{"compound": "In2Se3", "space_group": "P-3m1", "method": "r2SCAN+rVV10", "total magnetic moment per atom [μB per atom]": 0.00}
{"compound": "lanthanum rhodium arsenide LaRhAs", "space_group": "I4_1md", "method": "r2SCAN", "total magnetic moment per atom [μB per atom]": 0.00}
{"compound": "zinc silicide Zn4Si", "space_group": "R-3m", "method": "r2SCAN", "total magnetic moment per atom [μB per atom]": 0.00}
{"compound": "BC2P", "space_group": "Pna2_1", "method": "r2SCAN", "total magnetic moment per atom [μB per atom]": 0.00}
{"compound": "ZnIn3AsSe4", "space_group": "P1", "method": "r2SCAN+rVV10", "total magnetic moment per atom [μB per atom]": 0.00}
{"compound": "magnesium gallium silicide Mg6GaSi2", "space_group": "P-3m1", "method": "r2SCAN", "total magnetic moment per atom [μB per atom]": 0.00}
{"compound": "Zn7O6S", "space_group": "R3", "method": "r2SCAN", "total magnetic moment per atom [μB per atom]": 0.00}
{"compound": "Cs2MgSn", "space_group": "P63/mmc", "method": "r2SCAN+rVV10", "total magnetic moment per atom [μB per atom]": 0.00}
{"compound": "Hg2AuPO4", "space_group": "Pbam", "method": "r2SCAN", "total magnetic moment per atom [μB per atom]": 0.00}
{"compound": "yttrium indium zirconium nitride Y2InZrN2", "space_group": "P6_3/mmc", "method": "PBEsol", "total magnetic moment per atom [μB per atom]": 0.00}
{"compound": "BaCdSiS4", "space_group": "Ama2", "method": "r2SCAN+rVV10", "total magnetic moment per atom [μB per atom]": 0.00}
{"compound": "potassium bismuth tantalum oxide K8Bi3Ta5O24", "space_group": "R3m", "method": "HSE06", "total magnetic moment per atom [μB per atom]": 0.00}
{"compound": "chromium sulfide CrS", "space_group": "Cccm", "method": "r2SCAN", "total magnetic moment per atom [μB per atom]": 0.00}
{"compound": "ordered AlSb0.25As0.75", "space_group": "P-43m", "method": "r2SCAN+rVV10", "total magnetic moment per atom [μB per atom]": 0.00}
{"compound": "BaY5P4", "space_group": "P-3m1", "method": "r2SCAN+rVV10", "total magnetic moment per atom [μB per atom]": 0.00}
{"compound": "BiGaTe", "space_group": "R-3m", "method": "r2SCAN+rVV10", "total magnetic moment per atom [μB per atom]": 0.00}
{"compound": "ordered Hf0.9375Ti0.0625O2", "space_group": "R3m", "method": "r2SCAN", "total magnetic moment per atom [μB per atom]": 0.00}
{"compound": "Ba2PbTiO6", "space_group": "P63/mmc", "method": "r2SCAN", "total magnetic moment per atom [μB per atom]": 0.00}
{"compound": "intermetallic LaMg2Bi2", "space_group": "P-3m1", "method": "r2SCAN+rVV10", "total magnetic moment per atom [μB per atom]": 0.00}
{"compound": "thallium bismuth arsenide TlBi2As2", "space_group": "R-3m", "method": "rev-vdW-DF2", "total magnetic moment per atom [μB per atom]": 0.00}
{"compound": "La3Y9Sc7Ga12SbO48", "space_group": "R3", "method": "r2SCAN", "total magnetic moment per atom [μB per atom]": 0.00}
{"compound": "Si3PON5", "space_group": "Pc", "method": "r2SCAN", "total magnetic moment per atom [μB per atom]": 0.00}
{"compound": "Be2SiS4", "space_group": "I-42m", "method": "r2SCAN", "total magnetic moment per atom [μB per atom]": 0.00}
{"compound": "iron gallium nitride Fe2Ga3N5", "space_group": "I-4m2", "method": "PBEsol", "total magnetic moment per atom [μB per atom]": 0.00}
{"compound": "TaOBr3", "space_group": "P21/m", "method": "r2SCAN+rVV10", "total magnetic moment per atom [μB per atom]": 0.00}
{"compound": "KNbSe2", "space_group": "P-6m2", "method": "r2SCAN+rVV10", "total magnetic moment per atom [μB per atom]": 0.00}
{"compound": "HgGaAsCl2", "space_group": "Fddd", "method": "r2SCAN", "total magnetic moment per atom [μB per atom]": 0.00}
{"compound": "intermetallic Y2MoRu3", "space_group": "R-3m", "method": "r2SCAN", "remark": "the magnetic order is undecided", "total magnetic moment per atom [μB per atom]": 0.13}
{"compound": "RbSbTeSe", "space_group": "P1", "method": "r2SCAN+rVV10", "total magnetic moment per atom [μB per atom]": 0.00}
{"compound": "lithium molybdenum nitride LiMo3N4", "space_group": "Pbcm", "method": "r2SCAN", "total magnetic moment per atom [μB per atom]": 0.00}
{"compound": "NaLiCuAsS4", "space_group": "I-4", "method": "r2SCAN+rVV10", "total magnetic moment per atom [μB per atom]": 0.00}
{"compound": "Sc7B8O3", "space_group": "R-3m", "method": "r2SCAN", "total magnetic moment per atom [μB per atom]": 0.00}